Within r2SCAN, Mo on La's site in hexagonal La2O3 (P-3m1) (remark: the spin is unsure) is found to have a Mo site-projected magnetic moment inside the PAW augmentation sphere, defect charge +2 of 0.83 μB, a Mo site-projected magnetic moment inside the PAW augmentation sphere, defect charge +1 of 1.59 μB, a Mo site-projected magnetic moment inside the PAW augmentation sphere, defect charge -1 of 3.07 μB, a Mo site-projected magnetic moment inside the PAW augmentation sphere, defect charge -2 of 2.46 μB and a Mo site-projected magnetic moment inside the PAW augmentation sphere, defect charge -3 of 1.83 μB.